Relaxed structures from a DFT study of Te on P's site at the P core of the 90° Shockley partial in InP (F-43m)

They can include metastable forms and reference structures, such as a clean host or a free molecule. Learned potentials proposed many of the starting structures, and made any amorphous part.

The defect in the dipole's cell (In288P287Te, charge -1), relaxed in r2SCAN:
576
Lattice="20.4103 -20.5032 0.021 22.9027 20.5032 -0.0398 0 0 16.707" pbc="T T T"
P 11.409 -10.685 0.015
P 25.864 -10.656 0.005
In 21.087 -9.825 0.008
In 28.267 -9.826 0.002
P 21.126 -7.269 0.014
P 28.276 -7.28 0.016
In 30.672 -6.461 0.027
In 8.95 -6.369 0.01
In 23.534 -6.403 0.014
P 23.659 -3.851 0.023
P 30.688 -3.91 0.024
P 8.852 -3.814 0.011
P 16.474 -3.849 0
In 18.92 -2.994 0.009
In 26.061 -2.967 0.01
P 19.34 -0.46 0.003
In 8.186 0.408 0.033
In 21.744 0.435 -0.007
P 29.306 2.949 0.029
P 22.067 2.983 0.007
P 36.877 2.955 -0.02
P 14.998 3.104 -0.009
In 17.375 3.892 0.006
In 24.49 3.852 0.008
P 31.871 6.306 0.016
P 17.443 6.435 0.009
P 24.598 6.413 0.003
In 34.285 7.228 -0.021
In 19.834 7.275 0.001
In 27.018 7.262 0.007
P 12.645 9.794 -0.013
P 19.845 9.827 -0.004
P 27.052 9.826 -0.008
In 15.042 10.62 0.026
In 22.239 10.69 -0.014
In 29.471 10.68 -0.004
P 29.441 13.244 -0.024
In 17.396 14.013 -0.025
In 24.592 14.104 -0.033
P 3.547 -0.439 0.059
P 26.368 -0.429 0.052
In 31.79 3.698 0.082
P 15.009 13.168 0.063
In 33.111 -3.332 0.17
In 14.533 0.593 0.204
Te 33.843 -0.538 0.768
In 12.047 0.597 1.47
P 36.187 -0.627 1.786
P 12.747 -3.723 1.931
In 12.669 -6.301 2.029
In 40.905 0.459 2.023
P 11.419 3.041 2.02
In 6.755 3.9 2.033
In 9.065 7.285 2.037
P 20.858 16.635 2.036
In 23.242 17.508 2.035
P 22.884 20.057 2.038
P 17.632 -17.502 2.075
In 20.042 -16.642 2.086
P 19.916 -14.09 2.09
P 27.082 -14.057 2.071
In 15.021 -13.271 2.091
In 22.322 -13.237 2.093
P 15.029 -10.692 2.09
P 22.285 -10.682 2.094
P 29.448 -10.677 2.086
In 31.861 -9.898 2.095
In 10.21 -9.768 2.105
In 17.457 -9.829 2.096
In 24.685 -9.816 2.098
P 31.846 -7.362 2.098
P 17.506 -7.264 2.105
P 24.715 -7.264 2.101
P 10.229 -7.181 2.097
In 19.933 -6.411 2.104
In 27.115 -6.41 2.103
P 20.072 -3.853 2.117
P 27.207 -3.856 2.1
P 5.229 -3.815 2.095
In 36.545 -3.171 2.07
In 22.495 -2.976 2.109
In 29.604 -3.016 2.125
In 7.65 -2.913 2.136
In 15.273 -2.933 2.066
P 29.896 -0.463 2.068
P 15.89 -0.447 2.124
P 22.819 -0.429 2.129
In 4.794 0.434 2.125
In 18.263 0.416 2.12
In 25.224 0.468 2.113
P 4.392 2.979 2.067
P 18.503 2.972 2.094
P 25.674 3.002 2.112
In 35.536 3.713 2.074
In 20.896 3.845 2.1
In 28.136 3.84 2.118
In 13.783 3.94 2.055
P 35.496 6.311 2.06
P 21.005 6.404 2.091
P 28.225 6.408 2.105
P 13.838 6.474 2.087
In 30.666 7.226 2.102
In 16.246 7.253 2.096
In 23.405 7.275 2.091
P 16.25 9.797 2.105
P 23.438 9.837 2.078
P 30.703 9.813 2.082
In 18.64 10.652 2.086
In 25.847 10.699 2.077
P 18.595 13.205 2.073
P 25.815 13.261 2.061
In 20.98 14.079 2.061
In 28.231 14.128 2.065
In 34.234 -6.551 2.205
P 32.993 2.905 2.249
P 34.178 -4 2.344
P 7.244 -0.375 2.253
In 32.108 0.539 2.796
P 12.312 -0.421 3.859
P 39.642 -0.438 4.041
In 37.196 0.459 3.997
In 11.642 -2.886 4.091
In 1.161 0.439 4.145
In 28.754 0.409 4.142
P 14.917 2.969 4.129
P 36.867 2.987 4.136
P 7.872 3.107 4.144
In 10.262 3.942 4.119
In 39.304 3.854 4.118
P 10.254 6.483 4.128
P 22.184 13.229 4.149
P 29.51 13.316 4.148
In 24.584 14.091 4.148
P 24.453 16.647 4.128
In 19.661 17.517 4.11
P 21.233 -17.516 4.173
In 23.633 -16.656 4.181
P 16.28 -14.094 4.172
P 23.509 -14.103 4.181
In 18.701 -13.241 4.176
In 25.903 -13.246 4.177
P 11.417 -10.677 4.188
P 18.676 -10.683 4.179
P 25.854 -10.696 4.183
In 28.251 -9.867 4.179
In 13.83 -9.768 4.17
In 21.091 -9.829 4.182
P 21.135 -7.273 4.186
P 28.245 -7.328 4.189
P 13.855 -7.185 4.152
In 30.659 -6.595 4.193
In 16.305 -6.369 4.19
In 23.54 -6.402 4.188
In 9.03 -6.237 4.188
P 30.619 -4.071 4.185
P 37.729 -3.922 4.173
P 16.416 -3.807 4.203
P 23.669 -3.849 4.193
P 9.066 -3.632 4.196
In 3.951 -2.989 4.175
In 18.881 -2.974 4.202
In 26.073 -2.986 4.191
P 3.558 -0.446 4.171
P 26.368 -0.435 4.201
In 14.707 0.396 4.203
In 21.711 0.443 4.243
P 29.338 2.941 4.221
P 22.066 2.989 4.196
In 17.31 3.817 4.173
In 24.482 3.871 4.194
P 17.411 6.375 4.18
P 24.606 6.433 4.183
P 31.865 6.383 4.234
In 19.805 7.239 4.178
In 34.304 7.24 4.156
In 12.653 7.286 4.176
In 27.024 7.296 4.183
P 12.641 9.825 4.181
P 19.834 9.796 4.169
P 27.075 9.863 4.167
In 15.054 10.599 4.2
In 22.227 10.671 4.167
In 29.5 10.734 4.16
P 15.041 13.137 4.238
In 17.409 14.027 4.17
P 19.299 -0.439 4.271
In 31.822 3.817 4.334
In 32.909 -3.131 4.425
In 8.365 0.591 4.382
P 32.201 -0.65 5.153
In 10.845 0.59 5.659
P 30.15 -0.627 6.038
P 36.173 -0.499 6.068
In 40.863 0.439 6.139
P 17.611 -17.515 6.248
In 36.522 -3.049 6.229
P 11.427 3.039 6.183
In 13.818 3.856 6.232
P 13.832 6.412 6.248
P 35.559 6.415 6.244
In 9.066 7.283 6.229
P 18.61 13.184 6.245
P 25.806 13.246 6.238
In 20.985 14.087 6.234
In 28.22 14.105 6.231
P 20.86 16.647 6.2
In 23.243 17.522 6.212
P 22.884 20.074 6.187
In 20.027 -16.655 6.26
P 19.906 -14.099 6.267
P 27.082 -14.061 6.28
In 15.074 -13.216 6.263
In 22.315 -13.245 6.27
P 15.053 -10.651 6.254
P 22.279 -10.688 6.273
P 29.45 -10.675 6.272
In 31.856 -9.875 6.296
In 10.214 -9.763 6.276
In 17.48 -9.811 6.267
In 24.678 -9.823 6.269
P 17.528 -7.254 6.263
P 24.707 -7.271 6.278
P 31.845 -7.336 6.306
P 10.229 -7.177 6.275
In 34.241 -6.542 6.331
In 19.953 -6.403 6.275
In 27.111 -6.441 6.284
In 12.668 -6.3 6.265
P 20.098 -3.85 6.276
P 27.184 -3.89 6.289
P 5.208 -3.845 6.255
P 12.735 -3.718 6.274
In 29.581 -3.127 6.275
In 22.523 -2.976 6.289
In 7.618 -2.921 6.262
In 15.239 -2.916 6.314
P 6.999 -0.433 6.315
P 22.911 -0.435 6.302
In 4.636 0.429 6.294
In 18.087 0.43 6.347
In 25.312 0.467 6.317
P 4.383 2.986 6.256
P 18.474 2.972 6.274
P 25.674 3.01 6.285
In 20.879 3.84 6.279
In 6.756 3.892 6.26
In 28.117 3.858 6.28
In 35.644 3.856 6.263
P 20.995 6.401 6.272
P 28.222 6.422 6.273
In 16.233 7.226 6.268
In 23.398 7.27 6.27
In 30.646 7.289 6.299
P 16.252 9.77 6.278
P 23.433 9.83 6.258
P 30.694 9.858 6.262
In 18.641 10.634 6.258
In 25.844 10.687 6.256
P 34.208 -3.998 6.394
P 15.631 -0.378 6.436
P 33.226 2.956 6.39
In 33.89 0.478 6.712
P 10.573 -0.436 8.033
In 37.381 0.398 8.127
P 13.894 -7.227 8.329
P 37.727 -3.942 8.292
In 11.268 -2.903 8.264
P 39.771 -0.454 8.254
P 26.608 -0.426 8.311
In 1.132 0.432 8.35
In 29.089 0.431 8.305
P 36.887 2.933 8.322
P 7.929 2.984 8.326
P 29.383 2.98 8.334
P 14.994 3.106 8.347
In 10.289 3.897 8.283
In 39.296 3.854 8.309
P 10.251 6.444 8.31
In 12.652 7.252 8.336
In 34.303 7.258 8.336
P 27.052 9.827 8.349
In 22.238 10.693 8.345
P 22.19 13.25 8.329
P 29.439 13.253 8.332
In 17.402 14.013 8.322
In 24.593 14.106 8.326
P 24.466 16.662 8.304
In 19.663 17.492 8.29
P 21.223 -17.518 8.351
In 23.618 -16.652 8.361
P 16.284 -14.089 8.353
P 23.513 -14.094 8.359
In 18.704 -13.234 8.358
In 25.896 -13.193 8.353
P 11.416 -10.661 8.369
P 18.678 -10.674 8.36
P 25.874 -10.646 8.359
In 13.842 -9.796 8.35
In 21.094 -9.819 8.363
In 28.278 -9.807 8.358
P 21.14 -7.26 8.368
P 28.306 -7.255 8.373
In 8.951 -6.365 8.366
In 16.335 -6.394 8.357
In 23.551 -6.392 8.372
In 30.711 -6.425 8.392
P 30.785 -3.863 8.389
P 8.851 -3.811 8.367
P 16.482 -3.842 8.357
P 23.699 -3.834 8.377
In 3.974 -2.977 8.352
In 18.928 -2.986 8.372
In 26.113 -2.96 8.389
P 19.353 -0.453 8.371
P 3.551 -0.439 8.417
In 8.187 0.408 8.389
In 21.76 0.439 8.382
P 22.066 2.989 8.369
In 31.858 3.8 8.424
In 17.371 3.897 8.365
In 24.487 3.862 8.379
P 17.44 6.438 8.363
P 24.596 6.421 8.363
P 31.877 6.379 8.367
In 19.829 7.28 8.36
In 27.018 7.263 8.37
P 12.643 9.794 8.352
P 19.844 9.83 8.355
In 15.05 10.592 8.361
In 29.467 10.692 8.356
P 15.028 13.131 8.383
In 33.203 -3.116 8.552
In 14.526 0.596 8.565
P 34.009 -0.652 9.055
In 12.042 0.599 9.828
P 36.028 -0.654 10.026
P 12.749 -3.718 10.285
P 17.628 -17.506 10.427
In 20.037 -16.643 10.44
P 19.916 -14.089 10.443
P 27.081 -14.055 10.426
In 15.033 -13.26 10.442
In 22.323 -13.233 10.447
P 15.04 -10.681 10.443
P 22.292 -10.677 10.448
P 29.443 -10.675 10.443
In 17.467 -9.82 10.45
In 12.671 -6.296 10.384
In 36.55 -3.162 10.391
In 15.274 -2.929 10.421
P 30.082 -0.447 10.437
In 25.423 0.436 10.437
In 40.871 0.45 10.365
P 4.392 2.98 10.423
P 11.416 3.042 10.376
P 25.713 2.991 10.447
In 35.541 3.731 10.4
In 6.754 3.902 10.388
In 13.78 3.941 10.411
P 35.516 6.329 10.406
P 21.003 6.41 10.449
P 28.243 6.385 10.445
P 13.837 6.474 10.443
In 9.063 7.288 10.392
P 23.437 9.839 10.437
P 30.704 9.826 10.439
In 18.635 10.658 10.442
In 25.848 10.698 10.436
P 18.59 13.211 10.428
P 25.815 13.26 10.419
In 20.974 14.084 10.416
In 28.23 14.128 10.426
P 20.848 16.64 10.388
In 23.234 17.511 10.389
P 22.861 20.059 10.386
In 31.849 -9.885 10.455
In 10.213 -9.761 10.463
In 24.692 -9.806 10.452
P 17.52 -7.254 10.459
P 24.733 -7.252 10.455
P 31.832 -7.35 10.474
P 10.23 -7.175 10.452
In 34.243 -6.617 10.512
In 19.949 -6.401 10.458
In 27.134 -6.389 10.46
P 5.227 -3.815 10.454
P 20.104 -3.842 10.469
P 27.267 -3.836 10.468
In 22.534 -2.963 10.466
In 29.679 -2.987 10.501
In 7.649 -2.913 10.493
P 15.89 -0.442 10.479
P 22.959 -0.425 10.454
In 4.795 0.435 10.483
In 18.261 0.424 10.479
P 33.043 2.929 10.527
P 18.502 2.98 10.451
In 28.175 3.807 10.47
In 20.896 3.853 10.459
In 30.672 7.243 10.472
In 16.245 7.254 10.452
In 23.404 7.278 10.452
P 16.248 9.796 10.459
P 34.24 -4.104 10.605
P 7.245 -0.374 10.608
In 32.507 0.424 10.771
P 12.309 -0.421 12.215
In 37.109 0.403 12.287
In 11.641 -2.886 12.445
P 39.596 -0.439 12.377
P 21.23 -17.515 12.527
In 23.63 -16.653 12.535
P 16.275 -14.109 12.524
P 23.51 -14.099 12.535
In 18.695 -13.247 12.529
In 25.904 -13.237 12.532
P 11.422 -10.677 12.54
P 18.679 -10.687 12.532
P 25.861 -10.686 12.538
In 13.833 -9.766 12.521
In 21.094 -9.827 12.536
In 28.256 -9.843 12.536
P 21.147 -7.269 12.539
P 28.258 -7.303 12.549
P 13.859 -7.182 12.504
In 16.31 -6.365 12.541
In 23.554 -6.391 12.543
In 9.03 -6.239 12.544
P 37.71 -3.905 12.523
P 23.708 -3.839 12.545
In 3.944 -2.988 12.53
In 18.893 -2.969 12.545
P 3.548 -0.445 12.522
P 26.539 -0.427 12.548
In 1.148 0.438 12.492
In 21.768 0.433 12.549
P 14.917 2.971 12.483
P 22.085 2.985 12.537
P 36.841 2.954 12.471
P 7.871 3.107 12.498
In 17.307 3.825 12.53
In 39.278 3.831 12.467
In 10.261 3.943 12.474
In 24.509 3.851 12.537
P 17.407 6.384 12.54
P 24.616 6.417 12.529
P 10.253 6.484 12.481
In 19.802 7.245 12.535
In 34.307 7.238 12.501
In 12.65 7.29 12.53
In 27.037 7.276 12.527
P 12.639 9.827 12.533
P 19.828 9.802 12.526
P 27.08 9.848 12.517
In 22.223 10.675 12.523
In 29.502 10.728 12.523
P 22.177 13.233 12.505
P 29.51 13.311 12.506
In 17.393 14.042 12.519
In 24.578 14.092 12.502
P 24.445 16.648 12.482
In 19.645 17.522 12.462
In 30.654 -6.491 12.56
P 30.701 -3.975 12.589
P 16.425 -3.803 12.552
P 9.065 -3.633 12.551
In 33.084 -3.116 12.635
In 26.121 -2.96 12.563
P 19.339 -0.437 12.603
In 14.704 0.399 12.556
P 29.37 2.944 12.573
In 31.842 3.772 12.633
P 31.882 6.357 12.571
In 15.055 10.595 12.558
P 15.035 13.128 12.583
In 29.022 0.365 12.658
In 8.365 0.591 12.737
P 32.533 -0.716 12.962
In 10.844 0.591 14.014
P 36.268 -0.486 14.5
In 40.838 0.434 14.474
P 11.428 3.04 14.536
P 22.868 20.074 14.533
P 17.597 -17.517 14.601
In 20.016 -16.659 14.611
P 19.903 -14.101 14.621
P 27.081 -14.062 14.633
In 15.071 -13.221 14.612
In 22.312 -13.245 14.623
P 15.051 -10.656 14.605
P 22.281 -10.687 14.627
P 29.448 -10.675 14.623
In 31.85 -9.865 14.642
In 10.214 -9.773 14.628
In 17.478 -9.815 14.617
In 24.68 -9.813 14.621
P 17.526 -7.257 14.614
P 24.716 -7.261 14.634
P 10.229 -7.185 14.628
In 19.951 -6.406 14.623
In 27.117 -6.4 14.635
In 12.668 -6.304 14.617
P 20.097 -3.853 14.621
P 5.206 -3.846 14.607
P 12.736 -3.72 14.625
In 22.522 -2.98 14.626
In 36.521 -3.048 14.605
In 7.615 -2.922 14.615
In 29.609 -2.893 14.628
P 22.919 -0.442 14.628
In 4.632 0.428 14.643
In 25.334 0.443 14.613
In 33.914 0.499 14.56
P 4.382 2.985 14.608
P 18.48 2.97 14.621
P 25.691 2.994 14.631
In 20.888 3.833 14.619
In 28.141 3.847 14.634
In 35.633 3.848 14.605
In 6.755 3.893 14.613
In 13.819 3.857 14.586
P 13.832 6.413 14.6
P 21 6.396 14.619
P 28.228 6.414 14.625
P 35.557 6.407 14.593
In 16.23 7.237 14.63
In 30.663 7.249 14.646
In 9.065 7.284 14.581
In 23.405 7.261 14.615
P 16.244 9.785 14.648
P 23.434 9.823 14.607
P 30.701 9.829 14.616
In 18.635 10.643 14.613
In 25.845 10.679 14.603
P 18.596 13.195 14.597
P 25.805 13.24 14.587
In 20.974 14.092 14.588
In 28.219 14.103 14.585
P 20.843 16.652 14.556
In 23.23 17.523 14.565
P 31.838 -7.328 14.651
In 34.241 -6.553 14.682
P 34.213 -4.017 14.723
P 27.239 -3.856 14.656
In 15.241 -2.916 14.662
P 30.193 -0.451 14.744
P 6.996 -0.434 14.667
In 18.102 0.426 14.675
P 33.211 2.956 14.719
P 15.641 -0.379 14.78
P 10.573 -0.438 16.386
In 37.443 0.448 16.525
In 11.269 -2.906 16.615
P 39.809 -0.45 16.626
In 28.797 0.397 16.618
In 10.29 3.898 16.635
P 21.218 -17.521 16.701
In 23.614 -16.657 16.712
P 16.28 -14.084 16.708
P 23.508 -14.099 16.712
In 18.702 -13.235 16.712
In 25.891 -13.201 16.705
P 18.672 -10.677 16.713
In 13.833 -9.81 16.701
P 13.887 -7.239 16.681
In 16.328 -6.402 16.707
P 37.716 -3.941 16.671
In 3.972 -2.977 16.702
In 1.127 0.43 16.694
P 7.931 2.983 16.678
In 39.295 3.863 16.667
P 10.252 6.444 16.662
In 12.654 7.252 16.686
P 22.189 13.248 16.676
P 24.464 16.661 16.652
In 19.657 17.493 16.657
